compound  symmetry  method  result
Sc$_6$Ge$_2$AsSe$_3$  C2/m, No. 12  r²SCAN  interband ε2 (3 eV) 10; interband ε2 (5 eV) 8.4
CaGeSi  R-3m, No. 166  r²SCAN  nearest neighbours (Ge–Si) 2.47 Å; nearest neighbours (Ca–Ge) 3.09 Å; nearest neighbours (Ca–Si) 3.09 Å